{"formula": "(100) face of bare copper", "case": "ordered monolayer of the thiol C10H5F17S (R-SH → RS* + ½ H2, R = 1H,1H,2H,2H-perfluorodecyl), 3.16 molecules/nm², 1 per cell", "xc": "r²SCAN+rVV10 on rev-vdW-DF2 geometries", "remark": "not checked against measurements", "work function Φ of the uncoated substrate [eV]": 4.66}
{"formula": "elementary step SiBrCH₃* + * → SiCH₃* + Br* on Mo₃Si(110) with Si termination", "xc": "harmonic transition-state theory on r²SCAN+rVV10//rev-vdW-DF2", "remark": "the same calculation in rev-vdW-DF2 missed its lab check on barriers", "log10 of the forward rate constant in s⁻¹ at 200 °C": 10.5, "log10 of the forward rate constant in s⁻¹ at 300 °C": 11.0, "log10 of the forward rate constant in s⁻¹ at 400 °C": 11.3, "300 °C reverse rate constant per site at unit coverages, log10(k/s⁻¹)": 9.3}
{"formula": "amorphous silicon nitride with 20 at.% incorporated H (SiN:H, simulated as Si₄₄N₆₂H₂₆)", "case": "one Ne atom, one cell's bottleneck, 9 Si/9 N ring, center 1.67 Å from nearest undisplaced glass atom, min. contact Ne–H 2.04 Å", "xc": "rev-vdW-DF2 on r²SCAN+rVV10 geometries", "remark": "not checked against measurements; the glass is a bond-switching model", "activation energy of permeability (peak of the lowest-barrier path across the glass, gas-phase reference) [eV]": 0.67, "diffusion barrier (highest point on the lowest-barrier path through the glass, relative to the lowest-energy site) [eV]": 0.79}
{"formula": "low-density amorphous InGaZnO₄ (5.24 g/cm³)", "case": "In atom (bonded to 5 O; 3.39 Å from the defect) at an O vacancy holding two H (charge +2; as one H on metal and a hydroxyl; the missing O was bonded to 2 Ga and 2 Zn; nearest metals Ga at 1.8 Å, Ga at 1.9 Å, Zn at 2.6 Å, Zn at 3.4 Å and Zn at 3.6 Å)", "xc": "r²SCAN", "remark": "such values missed their lab check, which had only other elements; a learned potential made the glass; includes a lasting rearrangement of the glass", "¹¹⁵In nuclear quadrupole coupling constant (C_Q) [MHz]": -248, "η_Q": 0.62}
{"formula": "Mg₃Pd", "sg": "#194", "case": "r2SCAN-relaxed structure", "xc": "r²SCAN + Boltzmann transport with a constant mean free path", "remark": "this method missed its lab check; a component's sign depends on the scattering that is assumed; the bands' parts of the mean Hall coefficient nearly cancel, so unequal scattering could change even its sign", "ordinary low-field Hall coefficient R_H for B ∥ a at 295 K (negative for electrons) [×10⁻¹⁰ m³/C]": -0.212, "ordinary part of the weak-field Hall coefficient at 295 K for H//c (R_H < 0 if electron-like) [×10⁻¹⁰ m³/C]": 0.646, "direction-averaged ordinary low-field Hall coefficient R_H at 295 K (negative for electrons) [×10⁻¹⁰ m³/C]": 0.074}
{"formula": "solid BiBr3", "case": "molecular crystal, space group P21/c, 4 formula units per primitive cell", "xc": "PBE0-D4//rev-vdW-DF2", "remark": "the same calculation in rev-vdW-DF2 missed its lab check on differences between like compounds; the crystal's bond lengths may be wrong, to judge by measurements; the molecule's bonding changes as it leaves the crystal", "sublimation energy at 0 K without ZPE [kJ/mol]": 135.4, "ΔH_sub(298 K) [kJ/mol]": 130.6, "van der Waals (D4) contribution to the static-lattice sublimation energy [kJ/mol]": 99.0}
{"formula": "gas-phase reaction Al(CH3CH(CH3)O)I2 → AlHI2 + CH3C(CH3)O", "xc": "optB88-vdW//PBE0-D3(BJ)", "remark": "not checked against measurements", "molar reaction enthalpy at 298 K [kJ/mol]": 168.8}
{"formula": "monoclinic hafnium dioxide", "case": "Mg_{Hf} center, total magnetic moment 1 μB for q = +1 and 0 μB for q = 0", "xc": "DD-r²SCAN + one-dimensional multiphonon theory with HSE06 coupling", "remark": "the same atoms are lower as another defect; the host also self-traps holes; from an extrapolated curve; near or past the s-wave limit, so it only shows fast capture; such values missed their lab check badly, and real capture can be far faster", "direct multiphonon hole capture cross-section at 300 K, charge state 0 [cm²]": 1.9e-13}